We ran HISS on Sn incorporated on the Sb sublattice (SnSb) in Cs1 Li2 Sb1 (Pmmn) (1 in 8) and found that its net spin magnetic moment per cell is 1 Bohr magnetons.
We ran AM05+U on Mg incorporated on the Tl sublattice (MgTl) in Cl6 In2 Sc1 Tl1 (R3) (1 in 4) and found that its net spin magnetic moment per cell is 1 Bohr magnetons and its largest atomic spin magnetic moment is 0.184 Bohr magnetons.
When C substituting for N (site 1 of 2) in CoN2O2I (Pnma) (1 in 16) is calculated with r2SCAN+D3(BJ), the net spin magnetic moment per cell is 1 Bohr magnetons and the largest atomic spin magnetic moment is 1.269 Bohr magnetons.
When a neutral Cr vacancy (VCr) in Cr2 N5 Zr3 (C2/m) (30-atom cell) is calculated with HISS, the net spin magnetic moment per cell is 11.29 Bohr magnetons and the largest atomic spin magnetic moment is 2.600 Bohr magnetons.
We ran GGA-PBEsol on As substituting for Se (site 5 of 6) in MgCdSe2 (P3m1) (1 in 24) (remark: doubtful: the moment doesn't fit the electron count, so bands are partly filled on this k-mesh) and found that its net spin magnetic moment per cell is 0.787 Bohr magnetons and its largest atomic spin magnetic moment is 0.335 Bohr magnetons.
We ran MS0 on a neutral Ca vacancy in CaMoSiO5 (C2/c) (32-atom cell) (remark: doubtful) and found that its net spin magnetic moment per cell is 6 Bohr magnetons.
We ran r²SCAN on Ir incorporated on the Ru sublattice (IrRu) in Ca2 La1 O6 Ru1 (R-3) (1 in 4) and found that its net spin magnetic moment per cell is 11 Bohr magnetons and its largest atomic spin magnetic moment is 2.101 Bohr magnetons.
We ran GGA-PBEsol on a neutral P vacancy (VP) (next to 2 Al and 2 Ga) in Al2 As1 Ga1 P2 (Cm) (36-atom cell) (remark: doubtful) and found that its net spin magnetic moment per cell is 0.092 Bohr magnetons and its largest atomic spin magnetic moment is 0.009 Bohr magnetons.
We ran GGA-PBEsol on a neutral P vacancy (VP) (site 1 of 6) in Al1 B1 Ga1 P3 (P3m1) (48-atom cell) (remark: doubtful) and found that its net spin magnetic moment per cell is 0.500 Bohr magnetons and its largest atomic spin magnetic moment is 0.150 Bohr magnetons.
When Cl incorporated on the O sublattice (ClO) (site 1 of 2) in Fe1 Mg2 O6 Ta1 (R3) (16.7% Cl) is calculated with PBEsol+SOC (remark: not the ground state), the net spin magnetic moment per cell is 3.998 Bohr magnetons, the largest atomic spin magnetic moment is 3.504 Bohr magnetons and the maximum absolute site-resolved orbital moment m_orb is 0.097 Bohr magnetons.
When vanadium incorporated on the Ti sublattice in Cs1 Na1 O3 Ti1 (Cmcm) (1 in 8) is calculated with GGA-PBEsol, the net spin magnetic moment per cell is 1 Bohr magnetons and the largest atomic spin magnetic moment is 0.709 Bohr magnetons.
When P incorporated on the S sublattice (PS) (site 2 of 3) in Ag1 La3 S7 Sn1 (P6₃) (1 in 14) is calculated with GGA-PBEsol (remark: doubtful), the net spin magnetic moment per cell is 0.500 Bohr magnetons and the largest atomic spin magnetic moment is 0.180 Bohr magnetons.
We ran r²SCAN on a neutral Ca-on-Pt antisite in CaNiPt3O8 (R-3m) (26-atom cell) and found that its net spin magnetic moment per cell is 4 Bohr magnetons and its largest atomic spin magnetic moment is 1.700 Bohr magnetons.
We ran r²SCAN on Zr substituting for Bi (site 2 of 2) in Bi4V2O11 (P-1) (1 in 8) and found that its net spin magnetic moment per cell is 1 Bohr magnetons and its largest atomic spin magnetic moment is 0.633 Bohr magnetons.
When Hf incorporated on the Ca sublattice (HfCa) (site 1 of 3) in Ca6 O1 Si2 (P2₁/c) (1 in 24) is calculated with r²SCAN, the net spin magnetic moment per cell is 2 Bohr magnetons.
When Ni incorporated on the Co sublattice (NiCo) in Co4 Rh1 Ta1 (F-43m) (1 in 16) is calculated with GGA-PBEsol (remark: doubtful), the net spin magnetic moment per cell is 20.25 Bohr magnetons.
We ran HSE on Ca incorporated on the Mg sublattice (CaMg) in Bi2 Fe1 Mg1 O6 (R3) (1 in 4) and found that its net spin magnetic moment per cell is 14 Bohr magnetons and its largest atomic spin magnetic moment is 3.466 Bohr magnetons.
When As substituting for Ag in AgNCO (P21/m) (1 in 8) is calculated with rVV10, the net spin magnetic moment per cell is 2 Bohr magnetons and the largest atomic spin magnetic moment is 0.607 Bohr magnetons.
When Cs6Li9S2Br13 (P1) (far pair) is calculated with GGA-PBEsol, the net spin magnetic moment per cell is 2 Bohr magnetons, the largest atomic spin magnetic moment is 0.504 Bohr magnetons and the binding energy Eb of the defect pair (negative for attraction) is -0.043 eV.
When P incorporated on the O sublattice (PO) (site 1 of 2) in Cl1 H2 Lu1 O2 (Pnma) (1 in 16) is calculated with PBEsol+D3(BJ), the net spin magnetic moment per cell is 1 Bohr magnetons and the largest atomic spin magnetic moment is 0.601 Bohr magnetons.
We ran DD-r2SCANH on Ni substituting for Be in wurtzite BeO (P63mc) (1 in 36) and found that its net spin magnetic moment per cell is 2 Bohr magnetons and its largest atomic spin magnetic moment is 1.751 Bohr magnetons.
When Ca substituting for Te in TeO3 (R-3c) (1 in 8) is calculated with r²SCAN, the net spin magnetic moment per cell is 4 Bohr magnetons and the largest atomic spin magnetic moment is 0.452 Bohr magnetons.
When P incorporated on the Te sublattice (PTe) in alpha-TeO₂ (1 in 8) is calculated with GGA-PBEsol, the net spin magnetic moment per cell is 1 Bohr magnetons and the largest atomic spin magnetic moment is 0.068 Bohr magnetons.
When Mo incorporated on the U sublattice (MoU) in Ca1 F8 Li1 U1 (I-4) (1 in 4) is calculated with r²SCAN, the net spin magnetic moment per cell is 4 Bohr magnetons and the largest atomic spin magnetic moment is 0.864 Bohr magnetons.
When N incorporated on the O sublattice (NO) (next to 3 Co and 1 Cu) in Co1 Cr1 Cu2 O4 (C2/m) (1 in 16) is calculated with GGA-PBEsol (remark: doubtful), the net spin magnetic moment per cell is 0.048 Bohr magnetons and the largest atomic spin magnetic moment is 2.333 Bohr magnetons.
We ran mBEEF on Pt incorporated on the Mg sublattice (PtMg) in bridgmanite (MgSiO₃) (1 in 8) and found that its net spin magnetic moment per cell is 1.999 Bohr magnetons and its largest atomic spin magnetic moment is 1.356 Bohr magnetons.
When W incorporated on the Zr sublattice (WZr) in K2NiF4-type Ba₂ZrO₄ (1 in 5) is calculated with r2SCAN+D3(BJ), the net spin magnetic moment per cell is 2 Bohr magnetons.
When a neutral Zr-on-Na antisite defect (ZrNa) in F6 Na2 Zr1 (P-31m) (27-atom cell) is calculated with r²SCAN, the net spin magnetic moment per cell is 3 Bohr magnetons.
We ran Hartree-Fock on Ag incorporated on the Sn sublattice (AgSn) in 4H-SnS₂ (1 in 8) (remark: doubtful) and found that its net spin magnetic moment per cell is 0.500 Bohr magnetons and its largest atomic spin magnetic moment is 0.337 Bohr magnetons.
We ran DD-RSH-CAM on Sr substituting for Na in Na2UO4 (Pbam) (1 in 8) and found that its net spin magnetic moment per cell is 1 Bohr magnetons.
When Co incorporated on the vanadium sublattice (Co_V) (site 1 of 3) in S8 V5 (C2/m) (1 in 10) is calculated with r²SCAN, the net spin magnetic moment per cell is 16 Bohr magnetons and the largest atomic spin magnetic moment is 1.915 Bohr magnetons.
We ran EV93 on Nb incorporated on the Sb sublattice (NbSb) (site 2 of 2) in hexagonal GeSb₄Te₇ (1 in 16) and found that its net spin magnetic moment per cell is 1.995 Bohr magnetons and its largest atomic spin magnetic moment is 1.441 Bohr magnetons.